monoclinic Sn3Si2Ge (No. 8) was studied in SCAN+rVV10 (remark: doubtful: it includes the strain energy of another functional's geometry), where its ΔE_mix vs. Imm2 SnGe and Imm2 SnSi equals 14.65 meV atom⁻¹.